Simulation summary

Formula  System  Method  Remark  Result
In-Ga-Zn oxide (amorphous, 4:1:1 metal atomic ratio)  Zn atom (bonded to 4 O; 3.21 Å from the defect) at an O vacancy (charge +2; the missing O was bonded to 1 In, 1 Ga and 2 Zn; nearest metals In at 2.3 Å, Zn at 2.4 Å, Zn at 2.5 Å, Ga at 3.1 Å and Zn at 3.2 Å)  LAK on r2SCAN geometries  such values missed their lab check; a learned potential made the glass; includes a lasting rearrangement of the glass  ⁶⁷Zn quadrupolar coupling constant C_Q -30.8 MHz
gas-phase DEA pathway of Ir(CO)3(NO) with Ir(CO)3⁻ as the ionic fragment and NO as the neutral fragment  -  B2GP-PLYP-D3(BJ)//ωB97X-D3(BJ)  not checked against measurements  thermochemical threshold at 0 K -0.27 eV
B-Ta2O5  substitutional Mn on the Ta site (Mn_Ta)  DD-RSH-CAM  less sure for a partly filled d or f shell; the carriers may be the host's own; a charge may not be stable; this method missed its lab check  (2+/+) charge transition level above the VBM 1.35 eV; (2+/+) charge transition level below the CBM 4.30 eV
gaseous GeH3(OMe)  name: methoxygermane  binary-encounter-Bethe (BEB) theory on Hartree-Fock orbitals with an ωB97M-V threshold  not checked against measurements  Maxwellian electron-impact ionization rate coefficient at T_e = 2 eV 1.5e-16 m³/s; Maxwellian electron-impact ionization rate coefficient at T_e = 3 eV 1.4e-15 m³/s; Maxwellian electron-impact ionization rate coefficient at T_e = 5 eV 1e-14 m³/s; Maxwellian electron-impact ionization rate coefficient at T_e = 10 eV 5.6e-14 m³/s